First-principles data

Pt<sub>5</sub>InTe<sub>2</sub> [I4/mmm], partner: SrTiO3(001) | r2SCAN+rVV10 with HSE06's edges | n-type Schottky barrier height on SrTiO<sub>3</sub>(001) (r2SCAN+rVV10 with HSE06 band edges) 0.86 eV | r2SCAN+rVV10 p-type SBH with SrTiO<sub>3</sub>(001) using band edges from HSE06 2.50 eV
FeNi3Si8 [Pm-3m], partner: SrTiO3(001) | r2SCAN+rVV10 with HSE06's edges | n-type Schottky barrier height on SrTiO<sub>3</sub>(001) (r2SCAN+rVV10 with HSE06 band edges) 0.70 eV | r2SCAN+rVV10 p-type SBH with SrTiO<sub>3</sub>(001) using band edges from HSE06 2.65 eV